the reaction CH3OH* + F* → CH3O* + HF* on Mo(321)
functional: rev-vdW-DF2
O-H bond length in the transition state (breaking bond): 1.23 angstrom
H-F bond length in the transition state (forming bond): 1.14 angstrom
transition-state imaginary-mode wavenumber with immobile slab atoms, sign dropped: 290 cm^-1
Q_ads^TS (Bader, net): -0.72 e
E_ZPE(TS) − E_ZPE(IS): -0.10 eV

decomposition of surface-bound COH to surface-bound CO and hydrogen adatom on Ru(101̄1)
functional: rev-vdW-DF2
O-H bond length in the transition state (breaking bond): 1.34 angstrom
transition-state imaginary-mode wavenumber with immobile slab atoms, sign dropped: 1621 cm^-1
Q_ads^TS (Bader, net): -0.62 e
E_ZPE(TS) − E_ZPE(IS): -0.21 eV